{"formula": "Mg4LaAl3", "sg": "P4/mmm", "case": "-3% biaxial strain in the (100) plane", "xc": "PET-MAD-S 1.6 (machine-learned potential)", "volume [Å³ per atom]": 23.0}
{"formula": "ordered Sn0.6Ge0.1Si0.3", "sg": "#160", "case": "+3% (0001) biaxial strain", "xc": "r2SCAN", "volume [Å³ per atom]": 30.5}
{"formula": "HgGeH6", "sg": "#225", "xc": "PBEsol", "density [g/cm³]": 4.842, "mean distance to the nearest neighbour [Å]": 1.749, "lattice constant a [Å]": 7.263, "mean distance from the Hg site to its 6 nearest neighbours [Å]": 1.905}
{"formula": "CaSnCl4", "sg": "#12", "case": "fixed CaSnBr4 cell", "xc": "TASK", "computed smallest direct gap [eV]": 4.534}
{"formula": "beta-divanadium pentoxide", "xc": "r2SCAN+D3(BJ)", "hole mass (harmonic mean over directions) [m_e]": 2.354}
{"formula": "ZrV2Se6", "sg": "P-31m", "xc": "rev-vdW-DF2", "volume [Å³ per atom]": 21.5}
{"formula": "Ba2HfSe4", "sg": "#139", "xc": "PBEsol", "remark": "doubtful", "mean electron mass [electron masses]": 0.19}
{"formula": "BaPd2As2", "sg": "#12", "case": "pressurized to 3 GPa", "xc": "optPBE-vdW", "enthalpy relative to the I4/mmm structure [meV/atom]": -20.31}
{"formula": "InGa2BN4", "sg": "P-4m2", "xc": "PBEsol", "hole mass (harmonic mean over directions) [m_e]": 0.369}
{"formula": "Ag5Sn3", "sg": "#12", "xc": "PET-OMAD-S (machine-learned potential)", "energy of formation [eV per atom]": 0.04}
{"formula": "MgHg5S6", "sg": "C222", "xc": "r2SCANh", "computed smallest direct gap [eV]": 0.935}
{"formula": "AgAu4SbSn2", "sg": "Pmm2", "xc": "SG4", "energy of formation [eV per atom]": -0.01}
{"formula": "SiH2Br2", "sg": "#15", "xc": "HSE06+D3", "volume [Å³ per atom]": 24.9}
{"formula": "MoPt5Cu4", "sg": "#123", "xc": "PBEsol", "volume [Å³ per atom]": 13.6}
{"formula": "RuCuCo2Al4", "sg": "I4/mmm", "xc": "HSE06", "density of states within about 0.2 eV of the Fermi level [states/eV per atom]": 0.171, "shear modulus (Hill average) [GPa]": 120.5, "Young's modulus (Hill average) [GPa]": 297.6, "elastic constant C11 [GPa]": 344.6, "elastic constant C12 [GPa]": 95.63, "elastic constant C13 [GPa]": 131.2}
{"formula": "Ni8Zn", "sg": "#139", "case": "-2% strain applied along the [110] axis", "xc": "PBEsol", "volume [Å³ per atom]": 10.5}